Calculated properties

Within HSE06 hybrid DFT, InGaBP3 (space group P63mc) (-2% isotropic strain within the (0001) plane) is found to have a computed smallest direct gap of 0.769 eV, an energy relative to the unstrained cell of 9.237 meV/atom and a mean in-plane stress, positive in tension of -4.034 GPa.